rhombohedral NaLiTiTeO6 (R3, rhombohedral); BEEF-vdW; mh* (harmonic average over directions) 4.074 m_e; median photon energy of the optical transitions 6.905 eV
C14H14Cl2ZnN2O (P-1); HSE06+D3 (remark: doubtful); mh* (harmonic average over directions) 2.206 m_e
tetragonal YInOS2 (P4/nmm, tetragonal); LAK; mh* (harmonic average over directions) 0.857 m_e
HfZrPdS6 (P1), +2% biaxial strain in the (010) plane, other dimensions held; r2SCAN; mh* (harmonic average over directions) 0.875 m_e
fcc Kr (Fm-3m, cubic); rVV10 (remark: doubtful); mh* (harmonic average over directions) 1.615 m_e
cubic BaZrO3 (Pm-3m, cubic); vdW-DF-C09 (remark: doubtful); mh* (harmonic average over directions) 1.171 m_e
acetic acid (C2H4O2) (Pna2_1, orthorhombic); rVV10 (remark: doubtful); mh* (harmonic average over directions) 4.225 m_e
hexagonal K2ScInO4 (P-6m2, hexagonal), under biaxial strain of +2% in the (0001) plane; r2SCAN (remark: doubtful); mh* (harmonic average over directions) 5.004 m_e
tetragonal Ca2CrO3I (P4/nmm, tetragonal), with the lattice vectors of Ca2CrO3Br; rVV10; mh* (harmonic average over directions) 2.587 m_e; highest spin magnetic moment among all atomic sites 2.665 μB; MAE per atom (> 0 for easy axis) 0.001 meV/atom; MAE density (easy axis if positive) 0.008 MJ/m³; element-resolved orbital moment for the most magnetic element -0.029 μB
NaLi2Y3S6 (C2/m); r2SCAN+SOC; mh* (harmonic average over directions) 1.041 m_e
C2H6Hg (P21/c), +1.12% shear strain between [001] and [010]; rVV10 (remark: doubtful); mh* (harmonic average over directions) 2.052 m_e
PbPtO3 (Cmcm), on the lattice of BaPtO3; r2SCAN; mh* (harmonic average over directions) 0.849 m_e; G_VRH 41.27 GPa; E_Hill 105.6 GPa; Poisson's ratio (Voigt–Reuss–Hill average) 0.279; isotropic aggregate VP 3.524 km/s
monoclinic ordered Cs0.5K0.5IO3 (Pm, monoclinic), under biaxial strain of +1.5% in the (001) plane; PBEsol; mh* (harmonic average over directions) 0.756 m_e; strain energy 1.106 meV/atom; mean biaxial stress (tension positive) 0.823 GPa
tetragonal SbGaO2Se (P4mm, tetragonal); PBEsol; mh* (harmonic average over directions) 0.650 m_e; G_VRH 23.07 GPa; E_Hill 64.47 GPa; c11 173.4 GPa; c12 114.7 GPa
cubic Rb2LiPF6 (Fm-3m, cubic); r2SCAN (remark: doubtful); mh* (harmonic average over directions) 2.589 m_e
15R-ZnS, +2.25% shear deformation between [1-100] and [11-20]; r2SCAN; mh* (harmonic average over directions) 0.505 m_e; strain energy 1.057 meV/atom; shear stress τ 0.781 GPa [experiment: unstrained ZnS (phase not stated): hole mass 0.57 m_e (weighted average)]
C6H4F4Br2N2 (P-1), on the lattice of C6H4F4I2N2; r2SCAN+D3(BJ) (remark: doubtful); mh* (harmonic average over directions) 3.054 m_e
rhombohedral Al4Ti3O12 (R-3, rhombohedral); LAK; mh* (harmonic average over directions) 1.097 m_e
orthorhombic TlPbIBr2 (Cmc2_1, orthorhombic), with the lattice vectors of CsPbIBr2; optPBE-vdW (remark: doubtful); mh* (harmonic average over directions) 1.158 m_e
triclinic C26H34N4 (P-1, triclinic), at a pressure of 2 GPa; r2SCAN+rVV10; mh* (harmonic average over directions) 1.380 m_e
C3H5NTe2 (P-1), at 4 GPa; r2SCAN; mh* (harmonic average over directions) 0.796 m_e
HfZrSi2O8 (Pm); MS2 (remark: doubtful); mh* (harmonic average over directions) 3.087 m_e
orthorhombic F (Fmmm, orthorhombic); r2SCAN+D3(BJ) (remark: doubtful); mh* (harmonic average over directions) 2.992 m_e
Li5HF4 (R-3m), +3% biaxial strain in the (0001) plane; r2SCAN; mh* (harmonic average over directions) 1.684 m_e; strain energy 6.124 meV/atom; mean biaxial stress (tension positive) 4.684 GPa
Mn3WO6 (R-3), -1% uniaxial strain along [11-20]; r2SCAN (remark: not the ground state; doubtful); mh* (harmonic average over directions) 2.278 m_e
orthorhombic Na2Pt3O4 (Immm, orthorhombic); AM05; mh* (harmonic average over directions) 0.433 m_e
tetragonal BeFeSi (I4mm, tetragonal); mBJ; mh* (harmonic average over directions) 0.361 m_e
orthorhombic ordered Sn0.1Ge0.1Si0.8 (Imm2, orthorhombic); mBJ; mh* (harmonic average over directions) 0.242 m_e
triclinic C6H23N3NiO7Te (P-1, triclinic); r2SCAN+rVV10; mh* (harmonic average over directions) 6.935 m_e; highest spin magnetic moment among all atomic sites 1.638 μB
monoclinic CF2OS (P2_1/c, monoclinic); r2SCAN+D3(BJ) (remark: doubtful); mh* (harmonic average over directions) 3.483 m_e
orthorhombic Ag3BrI2 (Imm2, orthorhombic); GFN1-xTB (tight binding); mh* (harmonic average over directions) 0.786 m_e; G_VRH 8.02 GPa; E_Hill 22.55 GPa; Poisson's ratio (Voigt–Reuss–Hill average) 0.406; isotropic aggregate VP 3.099 km/s
triclinic IBr3 (P-1, triclinic), at a pressure of 1 GPa; r2SCAN+D3(BJ); mh* (harmonic average over directions) 1.686 m_e